We ran DFT-PBE on a neutral Zn vacancy (VZn) (site 4 of 6) in Zn6S5Se (P1) (simulation box of 24 atoms) and found that its average displacement of first-nearest-neighbor atoms away from the defect site is -0.083 angstrom and its maximum host-atom displacement is 0.170 angstrom.
When a neutral Si vacancy (VSi) (next to 4 Ge) in ordered Ge0.5SiSn0.5C (P3m1) (simulation box of 36 atoms) is calculated with DFT-r2SCAN, the average displacement of first-nearest-neighbor atoms away from the defect site is -0.372 angstrom and the maximum host-atom displacement is 0.394 angstrom.